When B diffusion along the coincidence interface of Rh(111) with N-terminated wurtzite AlN(000-1) (coincidence-site match of 4:3 surface cells, θ = 30°, AlN strain -0.1%, -0.1%) is calculated with DFT (r2SCAN) (remark: this method missed its lab check; an idealized interface), the migration barrier of the interstitial B (along [-101]) is 1.45 eV and the migration barrier of the interstitial B (along [1-21]) is 1.45 eV.